DFT results

CrTe (Fm-3m), Fe substituting for Cr, 1 in 16 by MACE-MPA-0 (machine-learned potential) → energy of substitution 0.71 eV
trigonal BeZnS<sub>2</sub> (No. 156), As<sub>S</sub> defect (next to 3 Be and 1 Zn), under -3% of biaxial strain in the (0001) plane, 1 in 18 by PET-OMat-S (machine-learned potential) → energy of substitution 2.53 eV
(11-20)-oriented rhombohedral Ti<sub>2</sub>NP surface (No. 166), 7.9 Å film by PET-OMAD-S (machine-learned potential) → specific surface energy 1.87 J m⁻²
rhombohedral ZrTiN<sub>2</sub> (No. 166) by DFT (PBE) → DOS within ~0.2 eV of E<sub>F</sub> 0.407 states/eV per atom, mean Fermi speed 6.652 10⁵ m/s